DFT results

When a-InGaZnO (In:Ga:Zn = 2:2:1) with one O atom replaced by N (on a threefold-coordinated O site with Ga (1.85, 1.86 Å) and In (2.25 Å) neighbors in the pristine host) is calculated with DD-PBE0 (remark: a learned potential made the glass; not checked against measurements, and a related check on crystals missed; a single hole may be bound too weakly; one site in one model; includes a lasting rearrangement of the glass), the effective correlation energy U is 0.14 eV.
We ran HSE06 on one C atom replacing Si in the vicinity of the SiO2/4H-SiC(11-20) interface (2.1 Å from interface 2 in a-SiO2, coordinated by 4 O) (remark: one site in one model; includes a wider rearrangement of the stack; its rebonding leaves an atom further out short of a bond; involves a charge that breaks a bond of the interface's own; not converged with the cell's size; its depth differs with its charge; this method missed its lab check) and found that its effective U for charge state -1 is 0.56 eV.
When interstitial hydrogen near the interface between amorphous Al2O3 and the underlying amorphous SiO2 (depth of 0.7 Å in amorphous SiO2 from interface 1, 1 O neighbor(s) in charge state +1, 2 Al neighbor(s) in charge state -1) is calculated with r²SCAN (remark: one site in one model; its depth differs with its charge; the same calculation in HSE06 missed its lab check), the effective U for charge state 0 is -3.01 eV.
When interstitial oxygen near the interface between amorphous ZrO2 and the underlying amorphous Al2O3 (depth of 5.1 Å in amorphous Al2O3 from interface 2, 2 O neighbor(s) in charge state +2, 3 Al neighbor(s) in charge state -2) is calculated with r²SCAN (remark: one site in one model; the defect moves or rebonds away from this site; not converged with the cell's size; the same calculation in HSE06 missed its lab check), the effective U for charge state -1 is -0.30 eV.
We ran HSE06 on interstitial hydrogen near the interface between amorphous Al2O3 and the underlying amorphous Si3N4 (distance to interface 2 = 1.1 Å, in a-Si3N4, CN(O) = 1 at q = +1, CN(Al) = 1 and CN(Si) = 1 at q = -1) (remark: one site in one model; its depth differs with its charge; this method missed its lab check) and found that its effective U for charge state 0 is -1.36 eV.
When interstitial C near the interface of SiO2 on Si(001) (model 2) (1.3 Å into the Si from interface 1, bonded to 3 Si at charge +1, bonded to 3 Si at charge -2) is calculated with r²SCAN (remark: one site in one model; includes a wider rearrangement of the stack; the defect moves or rebonds away from this site; the same calculation in HSE06 missed its lab check), the effective U for charge state 0 is 1.27 eV.
We ran HSE06 on an interstitial O2 molecule in a-InGaZnO of composition In:Ga:Zn = 1:4:1 (mean over near-void sites) (remark: a learned potential made the glass; not checked against measurements, and a related check on crystals missed) and found that its effective correlation energy U is 0.13 eV.
We ran HSE06 on nitrogen vacancy near the interface of (0001)-oriented GaN with HfO2 (3.5 Å into the GaN from interface 2 (N-face (000-1) GaN against HfO2), site bonded to 4 Ga) (remark: one site in one model; this method missed its lab check) and found that its effective U for charge state +2 is -0.14 eV, its effective U for charge state +1 is 2.55 eV and its effective U for charge state 0 is -0.23 eV.
When interstitial O near the interface of amorphous SiO2 on amorphous InGaZnO4 (model 2) (amorphous InGaZnO4 side of interface 2, depth 4.0 Å, bound to 2 In and 1 Zn in the +2 charge state, 2 In and 1 Zn in the -2 state) is calculated with HISS (remark: one site in one model; the defect moves or rebonds away from this site; not converged with the cell's size; its depth differs with its charge; the same calculation in HSE06 missed its lab check), the effective U for charge state 0 is 1.04 eV and the effective U for charge state -1 is -0.66 eV.
We ran HISS on interstitial hydrogen close to the interface between SiO2 and GaN(1-100) (host a-SiO2, depth from interface 1: 0.1 Å, bonded neighbors: 1 N at q = +1, 1 N at q = -1) (remark: one site in one model; the H stays a proton, with its electrons on the stack's own atoms; its depth differs with its charge; the same calculation in HSE06 missed its lab check) and found that its effective U for charge state 0 is 0.18 eV.
We ran HSE06 on V_C near the Al2O3/4H-SiC(0001) interface (SiC side of interface 1 between Si-face 4H-SiC(0001) and Al2O3, depth 1.4 Å, site with bonds to 4 Si) (remark: one site in one model; the defect moves or rebonds away from this site; not converged with the cell's size; this method missed its lab check) and found that its effective U for charge state +3 is -0.13 eV and its effective U for charge state +2 is 1.92 eV.
We ran HSE06 on interstitial H near the interface of SiO2 on Ge(001) (5.6 Å into the amorphous SiO2 from interface 2, bonded to 1 O at charge +1, bonded to 1 Si at charge -1) (remark: one site in one model; its depth differs with its charge; this method missed its lab check) and found that its effective U for charge state 0 is -2.10 eV.